Relaxed structures from a DFT study of C on Si's site at the C core of the basal 30° Shockley partial in SiC (P63mc)

They can include metastable forms and reference structures, such as a clean host or a free molecule. Learned potentials proposed many of the starting structures, and made any amorphous part.

The defect in the dipole's cell (C449Si447), relaxed in r2SCAN:
896
Lattice="19.1785 -20.1684 -0.681 18.2296 20.1684 0.7312 0 0 12.3107" pbc="T T T"
Si 11.854 0.252 0.025
Si 20.812 -2.199 0.133
C 15.38 -0.332 0.08
C 17.271 -17.957 0.192
Si 20.838 -17.334 0.195
C 20.889 -15.443 0.248
C 20.893 -5.353 0.242
Si 19.1 -4.728 0.229
C 19.045 -2.833 0.158
C 24.429 -2.8 0.185
Si 15.462 -2.22 0.181
Si 26.207 -2.137 0.197
C 15.553 -15.434 0.285
Si 19.115 -14.809 0.259
C 19.141 -12.913 0.29
C 24.503 -12.93 0.314
Si 15.584 -12.286 0.325
Si 20.926 -12.29 0.291
C 15.591 -10.401 0.325
C 20.932 -10.398 0.302
Si 17.367 -9.77 0.302
Si 22.713 -9.763 0.323
C 17.357 -7.877 0.284
C 22.704 -7.862 0.317
Si 15.577 -7.257 0.299
Si 20.916 -7.244 0.283
C 15.551 -5.371 0.27
Si 13.766 -4.753 0.309
Si 24.471 -4.696 0.278
C 13.693 -2.861 0.254
Si 10.236 -2.326 0.309
C 13.806 -12.902 0.365
C 10.258 -10.388 0.428
C 26.288 -10.406 0.384
Si 12.036 -9.77 0.376
C 12.033 -7.887 0.357
Si 10.257 -7.273 0.414
Si 26.284 -7.213 0.392
C 10.254 -5.394 0.412
C 26.279 -5.3 0.358
Si 28.071 -9.77 0.45
C 28.066 -7.857 0.477
Si 8.48 -4.779 0.499
Si 29.896 -4.7 0.544
C 8.485 -2.906 0.548
C 31.674 -5.351 0.597
C 29.941 -2.802 0.604
Si 5.018 -2.222 0.646
Si 8.671 0.235 0.573
C 3.235 -2.844 0.662
Si 31.755 -2.192 0.69
C 5.079 -0.329 0.747
C 31.881 -0.297 0.837
Si 3.329 0.31 0.776
Si 35.423 0.321 0.838
Si 30.143 0.344 0.91
C 3.429 2.201 0.872
Si 7.055 2.78 0.936
C 8.854 2.103 0.984
C 30.203 2.243 1.025
Si 33.741 2.846 0.961
C 7.093 4.679 0.995
Si 5.306 5.335 0.964
Si 7.113 7.857 1.04
Si 28.48 2.972 1.142
Si 10.698 5.292 1.12
Si 32.018 5.376 1.07
C 10.69 7.207 1.123
C 28.491 4.828 1.164
Si 26.71 5.422 1.241
C 26.709 7.3 1.232
Si 12.473 7.849 1.204
Si 28.488 7.907 1.173
C 12.465 9.751 1.215
Si 24.929 10.405 1.227
C 24.934 12.288 1.221
Si 12.473 12.921 1.248
C 24.997 2.253 1.316
C 12.497 4.679 1.257
C 23.182 4.754 1.322
Si 16.076 5.348 1.326
Si 21.404 5.373 1.342
C 16.053 7.244 1.283
C 21.385 7.266 1.31
Si 17.828 7.875 1.304
Si 23.155 7.899 1.285
C 17.819 9.765 1.292
C 23.152 9.779 1.266
Si 14.249 10.388 1.261
Si 19.598 10.399 1.293
C 14.254 12.289 1.282
C 19.606 12.293 1.3
Si 17.83 12.915 1.309
Si 23.163 12.912 1.27
C 17.856 14.805 1.34
C 23.182 14.795 1.299
Si 16.084 15.438 1.339
Si 21.417 15.432 1.336
Si 25.071 0.353 1.437
C 14.338 2.188 1.421
C 19.703 2.215 1.427
Si 12.523 2.78 1.353
Si 17.915 2.835 1.426
Si 23.222 2.865 1.372
C 17.864 4.725 1.357
C 16.136 17.333 1.4
Si 17.927 17.963 1.417
C 23.34 -0.297 1.526
Si 19.8 0.319 1.533
C 18.005 19.859 1.496
C 18.05 -0.322 1.572
Si 14.441 0.298 1.595
C 19.933 -17.96 1.72
Si 18.168 -17.329 1.739
C 16.371 -2.845 1.724
C 21.725 -2.822 1.695
Si 18.135 -2.21 1.681
Si 23.497 -2.182 1.689
C 12.648 -0.352 1.684
C 18.216 -15.439 1.793
Si 16.447 -14.805 1.824
Si 21.794 -14.816 1.797
C 21.819 -12.917 1.828
Si 18.252 -12.289 1.834
Si 23.607 -12.295 1.85
C 18.259 -10.4 1.839
Si 20.037 -9.767 1.838
C 14.693 -7.879 1.847
C 20.027 -7.871 1.824
Si 18.244 -7.251 1.816
C 18.218 -5.363 1.779
C 23.579 -5.335 1.819
Si 16.431 -4.738 1.791
Si 21.778 -4.718 1.775
C 27.206 -2.722 1.816
Si 12.815 -2.232 1.804
C 16.471 -12.911 1.854
Si 12.924 -12.273 1.914
C 12.927 -10.395 1.907
C 23.61 -10.397 1.868
Si 14.702 -9.769 1.867
Si 25.394 -9.761 1.913
C 25.387 -7.849 1.92
Si 12.912 -7.264 1.885
Si 23.596 -7.231 1.861
C 12.891 -5.379 1.869
Si 11.113 -4.755 1.943
Si 27.19 -4.655 1.904
C 11.061 -2.834 1.938
Si 9.367 -9.767 1.975
C 9.367 -7.889 1.961
Si 7.593 -7.272 2.023
Si 28.966 -7.225 2.034
C 7.602 -5.398 2.048
C 28.975 -5.319 2.051
Si 5.843 -4.748 2.107
Si 7.668 -2.258 2.123
Si 29.052 -2.16 2.144
Si 32.583 -4.723 2.16
C 5.881 -2.855 2.167
C 32.635 -2.826 2.228
Si 2.357 -2.209 2.215
C 7.832 -0.368 2.19
Si 34.435 -2.201 2.267
C 2.424 -0.314 2.293
Si 0.67 0.318 2.316
Si 6.03 0.285 2.275
Si 27.635 0.55 2.347
C 34.523 -0.306 2.366
Si 32.764 0.329 2.402
C 6.128 2.172 2.443
Si 4.346 2.818 2.429
C 29.274 -0.293 2.455
C 32.846 2.22 2.496
C 4.396 4.712 2.487
Si 9.782 2.724 2.617
Si 31.093 2.862 2.566
C 9.791 4.642 2.623
C 31.126 4.751 2.615
Si 8.002 5.307 2.558
C 8.008 7.219 2.584
C 27.62 2.369 2.705
Si 29.37 5.42 2.695
C 29.377 7.298 2.704
Si 9.793 7.847 2.652
C 9.787 9.753 2.679
Si 11.57 10.39 2.745
Si 25.851 2.919 2.825
C 25.828 4.792 2.798
Si 13.395 5.326 2.798
Si 24.055 5.399 2.845
C 13.375 7.228 2.759
C 18.722 7.255 2.85
C 24.044 7.284 2.821
Si 15.155 7.864 2.81
Si 20.494 7.885 2.846
Si 25.819 7.907 2.777
C 15.145 9.758 2.806
C 20.488 9.772 2.83
C 25.817 9.783 2.759
Si 16.927 10.394 2.829
Si 22.264 10.405 2.81
C 11.57 12.298 2.772
C 16.934 12.291 2.843
C 22.272 12.293 2.812
Si 15.154 12.914 2.831
Si 20.499 12.916 2.84
C 11.607 2.134 2.896
C 22.354 2.23 2.93
Si 15.237 2.823 2.949
C 15.19 4.712 2.866
C 20.527 4.736 2.893
Si 18.745 5.36 2.889
C 15.181 14.807 2.863
C 20.522 14.803 2.87
Si 18.754 15.436 2.888
C 18.803 17.33 2.945
C 26.053 -0.247 2.99
Si 22.442 0.335 3.045
C 17.035 2.205 2.975
Si 20.574 2.847 2.952
C 15.395 -0.334 3.127
C 20.694 -0.312 3.091
Si 17.143 0.31 3.086
C 19.037 -2.833 3.237
Si 20.806 -2.199 3.212
C 17.272 -17.957 3.269
Si 20.838 -17.334 3.271
C 20.889 -15.443 3.326
Si 19.114 -14.809 3.337
C 15.557 -5.374 3.347
C 20.89 -5.353 3.321
Si 19.097 -4.728 3.307
C 13.729 -2.865 3.334
C 24.446 -2.787 3.261
Si 15.479 -2.222 3.258
Si 26.235 -2.118 3.28
Si 11.787 0.254 3.292
C 15.554 -15.433 3.362
C 13.806 -12.902 3.442
C 19.141 -12.913 3.368
C 24.5 -12.924 3.391
Si 15.585 -12.287 3.401
Si 20.926 -12.29 3.368
C 15.592 -10.402 3.4
C 20.931 -10.398 3.38
Si 17.368 -9.771 3.379
Si 22.713 -9.764 3.401
C 12.033 -7.889 3.435
C 17.359 -7.878 3.361
C 22.703 -7.862 3.395
Si 15.58 -7.259 3.377
Si 20.915 -7.244 3.362
C 26.281 -5.3 3.434
Si 13.777 -4.756 3.386
Si 24.477 -4.69 3.355
C 10.256 -10.384 3.506
C 26.288 -10.405 3.461
Si 12.037 -9.771 3.453
Si 28.071 -9.77 3.528
Si 10.255 -7.279 3.489
Si 26.284 -7.212 3.468
C 10.251 -5.407 3.497
C 28.067 -7.857 3.554
Si 8.478 -4.787 3.589
Si 29.894 -4.701 3.626
Si 10.226 -2.316 3.614
C 31.673 -5.352 3.675
C 8.475 -2.915 3.653
C 3.226 -2.844 3.74
C 29.937 -2.804 3.694
Si 5.005 -2.221 3.723
Si 31.75 -2.188 3.775
C 5.086 -0.327 3.791
Si 3.332 0.311 3.834
Si 8.594 0.263 3.838
C 31.861 -0.293 3.933
Si 35.426 0.321 3.916
C 3.43 2.201 3.947
Si 30.103 0.352 4.006
Si 7.037 2.802 4.022
Si 33.741 2.846 4.039
Si 5.3 5.342 4.042
C 8.813 2.138 4.083
C 30.205 2.241 4.11
C 7.082 4.694 4.074
Si 32.019 5.376 4.147
Si 7.111 7.859 4.117
C 10.216 -0.506 4.166
Si 28.474 2.928 4.229
C 28.486 4.804 4.245
Si 10.7 5.295 4.195
C 10.691 7.21 4.199
C 12.503 4.687 4.329
Si 26.712 5.417 4.319
C 26.71 7.298 4.31
Si 12.473 7.85 4.283
Si 28.487 7.91 4.251
C 12.466 9.751 4.293
C 23.152 9.779 4.344
Si 14.249 10.388 4.339
Si 24.929 10.404 4.306
C 24.933 12.285 4.302
Si 12.473 12.921 4.326
Si 23.163 12.911 4.347
C 24.997 2.262 4.39
Si 12.537 2.795 4.424
Si 23.223 2.866 4.446
C 17.863 4.724 4.436
C 23.182 4.755 4.399
Si 16.075 5.347 4.405
Si 21.404 5.374 4.419
C 16.052 7.244 4.361
C 21.385 7.266 4.387
Si 17.828 7.875 4.382
Si 23.155 7.899 4.362
C 17.819 9.765 4.37
Si 19.599 10.4 4.371
C 14.254 12.29 4.36
C 19.607 12.293 4.379
Si 17.831 12.915 4.387
C 17.858 14.805 4.419
C 23.179 14.794 4.376
Si 16.085 15.438 4.417
Si 21.415 15.432 4.414
Si 25.111 0.37 4.497
C 14.356 2.191 4.494
C 19.701 2.215 4.507
Si 17.913 2.834 4.505
C 16.139 17.333 4.478
Si 17.93 17.963 4.496
C 23.36 -0.289 4.586
Si 19.792 0.319 4.613
C 18.007 19.858 4.575
C 12.844 -0.366 4.747
C 18.035 -0.32 4.653
Si 14.533 0.297 4.66
C 19.936 -17.961 4.798
Si 18.169 -17.33 4.817
C 16.368 -2.842 4.814
C 21.728 -2.82 4.768
Si 18.132 -2.209 4.765
Si 23.502 -2.174 4.76
C 18.217 -15.44 4.871
Si 16.447 -14.805 4.902
Si 21.79 -14.811 4.875
C 16.47 -12.911 4.933
C 21.817 -12.914 4.906
Si 18.252 -12.289 4.912
Si 23.606 -12.294 4.929
C 18.258 -10.401 4.918
C 23.61 -10.397 4.947
Si 14.706 -9.775 4.945
Si 20.037 -9.768 4.916
C 14.703 -7.891 4.925
C 20.027 -7.871 4.902
Si 18.243 -7.251 4.895
Si 23.596 -7.231 4.937
C 12.924 -5.415 4.948
C 18.216 -5.363 4.859
C 23.58 -5.335 4.893
Si 16.429 -4.736 4.872
Si 21.78 -4.716 4.851
C 27.197 -2.732 4.897
Si 12.865 -2.259 4.891
Si 12.924 -12.272 4.991
C 12.928 -10.394 4.985
Si 25.394 -9.761 4.991
C 9.369 -7.882 5.045
C 25.387 -7.848 4.997
Si 12.929 -7.282 4.963
Si 11.152 -4.829 5.032
Si 27.188 -4.659 4.982
Si 9.368 -9.765 5.055
Si 7.592 -7.273 5.105
Si 28.965 -7.227 5.112
C 7.594 -5.401 5.13
C 28.973 -5.323 5.13
C 11.16 -2.999 5.061
Si 5.834 -4.753 5.187
Si 32.585 -4.724 5.237
C 5.85 -2.868 5.248
Si 7.607 -2.246 5.204
Si 29.022 -2.148 5.223
C 32.64 -2.829 5.304
Si 2.367 -2.209 5.299
Si 34.437 -2.201 5.343
C 7.615 -0.354 5.293
C 2.442 -0.314 5.371
C 34.529 -0.307 5.441
Si 0.679 0.316 5.394
Si 5.93 0.303 5.368
C 29.162 -0.262 5.516
Si 32.775 0.331 5.471
C 6.101 2.188 5.524
Si 4.334 2.831 5.509
C 32.85 2.221 5.573
Si 31.097 2.864 5.64
C 4.389 4.72 5.565
Si 8.003 5.309 5.635
Si 9.799 2.74 5.684
C 9.797 4.651 5.7
C 31.127 4.753 5.691
C 8.008 7.22 5.662
Si 9.793 7.846 5.73
C 27.591 2.373 5.778
Si 29.372 5.422 5.763
C 13.374 7.225 5.839
C 29.378 7.299 5.778
C 9.788 9.753 5.757
C 25.818 9.784 5.838
Si 11.57 10.39 5.823
C 11.57 12.298 5.85
C 10.24 -0.508 5.908
Si 25.837 2.929 5.899
C 15.189 4.711 5.948
C 25.822 4.799 5.877
Si 13.392 5.321 5.881
Si 24.051 5.402 5.922
C 18.722 7.255 5.927
C 24.043 7.287 5.899
Si 15.154 7.863 5.888
Si 20.495 7.885 5.924
Si 25.819 7.908 5.855
C 15.144 9.757 5.884
C 20.488 9.772 5.908
Si 16.926 10.393 5.907
Si 22.265 10.405 5.888
C 16.934 12.29 5.92
C 22.273 12.295 5.891
Si 15.155 12.914 5.908
Si 20.5 12.917 5.919
C 15.182 14.806 5.94
C 25.946 -0.285 6.046
C 11.637 2.153 5.953
C 22.358 2.23 6.007
Si 15.233 2.821 6.03
Si 20.577 2.847 6.029
C 20.528 4.736 5.97
Si 18.746 5.36 5.967
C 20.525 14.804 5.951
Si 18.756 15.437 5.968
C 18.808 17.331 6.027
Si 22.454 0.335 6.113
Si 27.589 0.554 6.141
C 17.033 2.205 6.057
C 15.391 -0.331 6.24
C 20.704 -0.311 6.164
Si 11.867 0.266 6.197
Si 17.141 0.31 6.185
C 17.271 -17.957 6.347
C 19.046 -2.833 6.313
C 24.429 -2.8 6.34
Si 20.813 -2.199 6.287
Si 20.837 -17.333 6.351
C 15.553 -15.434 6.441
C 20.889 -15.443 6.404
Si 19.115 -14.809 6.415
C 19.141 -12.913 6.446
Si 20.926 -12.29 6.447
C 17.359 -7.877 6.44
Si 20.916 -7.244 6.439
C 15.555 -5.372 6.429
C 20.893 -5.353 6.397
Si 19.101 -4.728 6.384
Si 24.471 -4.697 6.433
C 13.715 -2.862 6.45
Si 15.474 -2.219 6.357
Si 26.207 -2.137 6.352
C 13.806 -12.902 6.52
C 24.502 -12.928 6.469
Si 15.584 -12.286 6.481
C 15.591 -10.401 6.481
C 20.932 -10.398 6.458
C 26.288 -10.405 6.54
Si 12.036 -9.77 6.533
Si 17.368 -9.77 6.458
Si 22.713 -9.763 6.479
C 12.032 -7.887 6.514
C 22.704 -7.862 6.473
Si 15.579 -7.258 6.455
Si 26.284 -7.213 6.547
C 26.279 -5.3 6.514
Si 13.772 -4.752 6.473
C 10.258 -10.389 6.583
Si 28.071 -9.77 6.606
C 28.066 -7.857 6.632
Si 10.255 -7.274 6.58
C 10.253 -5.397 6.592
Si 10.239 -2.296 6.557
Si 8.483 -4.776 6.655
Si 29.895 -4.7 6.699
C 8.488 -2.901 6.694
Si 8.665 0.255 6.744
C 31.674 -5.351 6.752
C 3.239 -2.844 6.83
C 29.941 -2.802 6.759
Si 5.025 -2.222 6.82
Si 31.755 -2.192 6.845
C 5.078 -0.329 6.906
Si 3.329 0.31 6.934
C 31.881 -0.297 6.992
Si 35.423 0.321 6.993
C 3.428 2.201 7.029
Si 30.143 0.344 7.066
C 8.846 2.117 7.141
Si 7.051 2.787 7.092
Si 33.741 2.846 7.117
Si 5.304 5.337 7.119
C 30.203 2.243 7.181
C 7.09 4.684 7.15
Si 32.018 5.375 7.225
Si 7.112 7.858 7.196
Si 28.48 2.972 7.297
C 28.491 4.828 7.319
Si 10.698 5.291 7.277
C 10.69 7.207 7.279
Si 28.488 7.907 7.328
C 12.496 4.675 7.415
Si 26.71 5.422 7.396
C 16.053 7.245 7.438
C 26.709 7.299 7.388
Si 12.472 7.849 7.361
Si 23.155 7.899 7.44
C 12.465 9.751 7.371
C 17.819 9.765 7.448
C 23.152 9.779 7.422
Si 14.249 10.388 7.417
Si 19.598 10.399 7.448
Si 24.929 10.404 7.386
C 14.254 12.289 7.437
C 24.934 12.288 7.384
Si 12.473 12.922 7.403
Si 23.163 12.912 7.429
C 24.997 2.253 7.471
Si 12.52 2.774 7.511
Si 23.222 2.865 7.527
C 17.865 4.725 7.513
C 23.182 4.754 7.477
Si 16.077 5.348 7.482
Si 21.404 5.373 7.498
C 21.385 7.266 7.465
Si 17.829 7.875 7.459
C 19.606 12.293 7.456
Si 17.83 12.915 7.464
C 17.856 14.805 7.496
C 23.183 14.796 7.463
Si 16.084 15.438 7.495
Si 21.419 15.432 7.497
Si 25.071 0.353 7.592
C 14.338 2.186 7.577
C 19.704 2.216 7.583
Si 17.916 2.836 7.582
C 16.136 17.333 7.556
Si 17.928 17.963 7.574
C 18.056 -0.321 7.729
C 23.34 -0.297 7.681
Si 19.804 0.321 7.689
C 18.005 19.859 7.651
C 21.726 -2.822 7.85
Si 18.145 -2.21 7.84
Si 23.498 -2.182 7.844
C 12.668 -0.355 7.835
Si 14.451 0.296 7.752
C 19.933 -17.96 7.876
Si 18.168 -17.329 7.894
C 18.216 -15.439 7.949
C 18.221 -5.364 7.936
Si 16.437 -4.738 7.948
Si 21.779 -4.718 7.93
C 16.389 -2.845 7.887
Si 16.447 -14.804 7.98
Si 21.795 -14.816 7.953
C 16.471 -12.911 8.011
C 21.82 -12.917 7.984
Si 18.252 -12.289 7.99
Si 23.608 -12.297 8.006
C 18.259 -10.401 7.995
C 23.61 -10.398 8.024
Si 14.7 -9.767 8.023
Si 20.038 -9.768 7.994
C 14.689 -7.875 8.003
C 20.028 -7.871 7.98
Si 12.907 -7.256 8.041
Si 18.245 -7.252 7.972
Si 23.596 -7.231 8.016
C 12.881 -5.365 8.028
C 23.579 -5.335 7.974
C 27.206 -2.722 7.971
Si 12.79 -2.231 7.998
Si 12.924 -12.273 8.069
C 12.927 -10.396 8.062
Si 9.364 -9.773 8.13
Si 25.394 -9.762 8.069
C 9.363 -7.899 8.118
C 25.387 -7.849 8.075
Si 11.096 -4.726 8.133
Si 27.19 -4.655 8.059
Si 7.596 -7.265 8.184
Si 28.965 -7.225 8.189
C 7.612 -5.383 8.213
C 28.975 -5.319 8.206
Si 5.853 -4.746 8.269
Si 32.583 -4.723 8.315
C 5.925 -2.854 8.343
C 10.988 -2.778 8.271
Si 7.731 -2.25 8.294
Si 29.052 -2.16 8.299
C 7.826 -0.364 8.341
C 32.634 -2.826 8.383
Si 2.357 -2.209 8.374
Si 34.434 -2.202 8.422
C 2.422 -0.314 8.45
Si 6.029 0.284 8.431
C 34.523 -0.306 8.521
Si 0.67 0.318 8.472
Si 27.635 0.55 8.503
C 29.274 -0.293 8.61
Si 32.764 0.329 8.558
C 6.13 2.17 8.599
Si 4.348 2.817 8.585
C 4.397 4.71 8.642
C 32.846 2.22 8.651
Si 31.093 2.862 8.722
Si 8.003 5.302 8.714
C 8.009 7.216 8.74
Si 9.783 2.713 8.771
C 9.792 4.635 8.78
C 31.126 4.751 8.77
Si 29.37 5.42 8.85
Si 9.793 7.845 8.808
C 9.787 9.752 8.834
C 27.62 2.369 8.86
C 13.375 7.226 8.915
C 29.377 7.297 8.859
Si 25.818 7.905 8.933
C 25.816 9.779 8.915
Si 11.57 10.39 8.901
C 11.57 12.298 8.927
Si 25.851 2.918 8.98
C 15.191 4.711 9.022
C 20.527 4.736 9.049
C 25.828 4.792 8.953
Si 13.394 5.323 8.954
Si 18.745 5.36 9.045
Si 24.054 5.398 9
C 18.722 7.255 9.005
C 24.044 7.283 8.976
Si 15.154 7.863 8.966
Si 20.494 7.885 9.001
C 15.144 9.757 8.962
C 20.487 9.771 8.985
Si 16.926 10.393 8.984
Si 22.264 10.404 8.966
C 16.933 12.29 8.998
C 22.27 12.292 8.968
Si 15.154 12.914 8.986
Si 20.498 12.915 8.996
C 15.18 14.807 9.018
C 20.521 14.802 9.028
Si 18.754 15.436 9.044
C 26.053 -0.247 9.145
C 11.595 2.104 9.052
C 17.036 2.205 9.13
C 22.355 2.23 9.085
Si 15.237 2.822 9.104
Si 20.575 2.848 9.108
C 18.802 17.33 9.102
C 20.696 -0.311 9.248
Si 17.147 0.31 9.242
Si 22.443 0.335 9.201
C 15.401 -0.334 9.283
C 17.271 -17.957 9.424
Si 20.839 -17.334 9.426
C 19.045 -2.833 9.394
C 24.446 -2.787 9.416
Si 15.488 -2.22 9.412
Si 20.81 -2.199 9.368
Si 26.235 -2.118 9.435
Si 11.774 0.198 9.421
C 15.554 -15.434 9.518
C 20.89 -15.443 9.482
Si 19.115 -14.809 9.492
C 19.141 -12.913 9.524
C 24.503 -12.93 9.546
Si 20.926 -12.29 9.524
C 20.931 -10.399 9.535
Si 17.367 -9.77 9.535
C 17.358 -7.877 9.516
Si 15.579 -7.257 9.531
Si 20.916 -7.244 9.517
C 15.558 -5.373 9.502
C 20.892 -5.353 9.476
Si 13.779 -4.75 9.539
Si 19.1 -4.728 9.463
Si 24.477 -4.69 9.51
C 13.744 -2.863 9.488
C 13.806 -12.902 9.597
Si 15.585 -12.286 9.557
C 15.591 -10.4 9.556
C 26.288 -10.406 9.617
Si 12.038 -9.773 9.608
Si 22.713 -9.765 9.557
C 12.033 -7.892 9.59
C 22.704 -7.863 9.551
Si 10.254 -7.295 9.641
Si 26.284 -7.213 9.624
C 10.248 -5.438 9.645
C 26.281 -5.3 9.59
C 10.257 -10.387 9.662
Si 28.071 -9.771 9.683
C 28.067 -7.857 9.709
Si 8.519 -4.76 9.743
C 31.673 -5.352 9.83
Si 29.894 -4.701 9.781
C 8.683 -2.855 9.811
C 29.936 -2.804 9.849
C 10.208 -2.318 9.832
C 3.234 -2.844 9.894
Si 5.017 -2.22 9.877
Si 31.75 -2.188 9.93
C 5.085 -0.327 9.946
Si 8.611 0.204 9.98
Si 3.332 0.311 9.989
C 31.861 -0.293 10.088
Si 35.425 0.321 10.071
C 3.431 2.201 10.103
C 10.201 -0.714 10.23
Si 30.102 0.352 10.161
C 8.839 2.092 10.239
Si 7.051 2.779 10.177
Si 33.741 2.846 10.194
C 7.092 4.678 10.23
Si 5.306 5.334 10.197
C 30.205 2.241 10.265
Si 10.7 5.289 10.35
Si 32.019 5.376 10.302
Si 7.113 7.856 10.273
Si 28.474 2.928 10.384
C 28.486 4.804 10.4
C 10.691 7.206 10.354
Si 12.473 7.848 10.438
Si 28.487 7.909 10.406
C 12.465 9.75 10.449
C 24.997 2.262 10.545
C 12.501 4.676 10.481
Si 26.712 5.416 10.474
C 16.052 7.243 10.516
C 21.385 7.266 10.542
C 26.71 7.296 10.465
Si 17.828 7.875 10.537
Si 23.155 7.898 10.517
C 17.819 9.764 10.526
C 23.152 9.779 10.499
Si 14.249 10.388 10.494
Si 19.598 10.399 10.526
Si 24.929 10.404 10.461
C 14.254 12.289 10.515
C 19.606 12.292 10.534
C 24.933 12.287 10.456
Si 12.473 12.921 10.481
Si 17.83 12.914 10.542
Si 23.162 12.911 10.502
C 23.18 14.793 10.531
C 14.353 2.188 10.647
Si 12.531 2.779 10.576
Si 23.223 2.866 10.602
C 17.864 4.724 10.591
C 23.182 4.754 10.555
Si 16.075 5.346 10.56
Si 21.404 5.374 10.575
C 17.856 14.804 10.574
Si 16.084 15.437 10.572
Si 21.417 15.432 10.569
C 16.137 17.333 10.633
C 23.361 -0.289 10.742
Si 25.111 0.37 10.653
C 19.701 2.215 10.662
Si 17.913 2.834 10.66
Si 17.927 17.963 10.651
C 18.006 19.859 10.73
C 18.036 -0.32 10.809
Si 14.527 0.296 10.808
Si 19.793 0.319 10.769
C 21.73 -2.82 10.925
Si 18.136 -2.209 10.92
Si 23.503 -2.174 10.917
C 12.834 -0.366 10.884
C 19.936 -17.961 10.953
Si 18.169 -17.33 10.972
C 18.217 -15.44 11.026
Si 21.792 -14.813 11.03
Si 18.242 -7.251 11.049
C 18.217 -5.363 11.014
C 23.58 -5.335 11.049
Si 16.43 -4.736 11.026
Si 21.781 -4.716 11.007
C 11.056 -2.95 11.01
C 16.374 -2.841 10.966
Si 12.826 -2.256 10.999
Si 16.447 -14.805 11.057
C 16.47 -12.911 11.088
C 21.819 -12.915 11.061
Si 12.924 -12.273 11.147
Si 18.252 -12.289 11.068
Si 23.608 -12.297 11.084
C 12.928 -10.395 11.14
C 18.258 -10.4 11.073
C 23.61 -10.399 11.102
Si 14.704 -9.772 11.1
Si 20.037 -9.768 11.071
Si 25.394 -9.762 11.146
C 14.698 -7.885 11.08
C 20.027 -7.871 11.057
Si 12.921 -7.274 11.116
Si 23.596 -7.231 11.092
C 12.909 -5.399 11.097
Si 11.13 -4.808 11.139
Si 27.188 -4.659 11.137
C 27.197 -2.732 11.053
Si 9.366 -9.768 11.21
C 9.367 -7.889 11.198
C 25.387 -7.849 11.152
Si 7.594 -7.267 11.253
Si 28.965 -7.227 11.267
C 7.603 -5.388 11.273
C 28.973 -5.323 11.285
Si 5.84 -4.754 11.336
Si 7.648 -2.248 11.349
Si 32.585 -4.724 11.392
C 5.879 -2.869 11.386
Si 2.363 -2.209 11.448
Si 29.022 -2.148 11.378
C 7.615 -0.363 11.444
C 32.639 -2.829 11.459
Si 34.437 -2.202 11.499
C 2.441 -0.314 11.525
Si 0.678 0.317 11.549
Si 5.932 0.299 11.521
C 34.529 -0.307 11.596
Si 32.775 0.331 11.626
C 29.162 -0.262 11.671
C 6.107 2.182 11.679
C 32.85 2.221 11.728
Si 4.338 2.828 11.664
C 4.392 4.717 11.72
Si 9.807 2.728 11.839
Si 31.097 2.864 11.796
C 31.127 4.753 11.847
Si 8.006 5.303 11.79
C 8.009 7.216 11.817
C 27.591 2.373 11.934
C 9.798 4.643 11.855
Si 29.372 5.422 11.919
C 29.378 7.298 11.934
Si 9.794 7.845 11.885
C 9.787 9.752 11.912
C 10.238 -0.55 12.003
C 25.822 4.799 12.033
Si 13.391 5.319 12.033
C 13.373 7.224 11.992
Si 15.153 7.862 12.043
Si 25.818 7.906 12.01
C 15.144 9.756 12.039
C 25.817 9.782 11.992
Si 11.57 10.39 11.978
Si 22.264 10.405 12.043
C 11.57 12.298 12.005
C 22.272 12.294 12.045
C 11.637 2.144 12.112
Si 25.837 2.929 12.055
C 15.188 4.71 12.102
C 20.528 4.736 12.126
Si 18.746 5.36 12.122
Si 24.051 5.401 12.078
C 18.722 7.255 12.083
C 24.043 7.286 12.054
Si 20.495 7.885 12.079
C 20.488 9.771 12.063
Si 16.926 10.393 12.062
C 16.933 12.29 12.076
Si 15.154 12.914 12.064
Si 20.499 12.916 12.073
C 15.181 14.806 12.095
C 20.523 14.803 12.104
Si 18.755 15.436 12.122
C 25.946 -0.285 12.202
C 17.031 2.204 12.211
C 22.358 2.23 12.162
Si 15.232 2.82 12.184
Si 20.577 2.847 12.185
C 18.805 17.331 12.179
C 20.703 -0.311 12.32
Si 17.135 0.308 12.339
Si 22.454 0.335 12.269
Si 27.589 0.554 12.297
